Simulation summary

At the hybrid DFT (HSE06) level, oxygen vacancy (V_O) close to the interface between amorphous SiO2 and amorphous InGaZnO4 (model 2) (6.6 Å into the amorphous InGaZnO4 from interface 1) (remark: one site in one model; a metastable level; the glass itself may hold the carrier; this method missed its lab check) shows a Fermi level above the amorphous InGaZnO4 VBM at which charge states +1 and 0 have equal formation energy of 1.98 eV.
According to TASK, O vacancy in the vicinity of the a-InGaZnO4/a-Al2O3 interface (0.7 Å into the amorphous InGaZnO4 from interface 2, at a site bonded to 1 Al + 1 Ga + 1 In) (remark: one site in one model; a metastable level in HSE06; the same calculation in HSE06 missed its lab check) has a Fermi level above the amorphous InGaZnO4 VBM at which charge states +1 and 0 have equal formation energy of 1.06 eV.
According to DFT (r2SCAN), oxygen interstitial near the heterointerface of an amorphous HfO2 film on amorphous InGaZnO4 (0.5 Å into the amorphous HfO2 from interface 1, bonded to 1 O + 1 Zn at charge +2, bonded to 1 Hf + 1 In + 1 Zn at charge -2) (remark: one site in one model; a metastable level in HSE06; the glass itself may hold the carrier; includes a wider rearrangement of the stack; the defect moves or rebonds away from this site; not converged with the cell's size; its depth differs with its charge; the same calculation in HSE06 missed its lab check) has a Fermi level above the amorphous InGaZnO4 VBM at which charge states -1 and -2 have equal formation energy of 0.63 eV.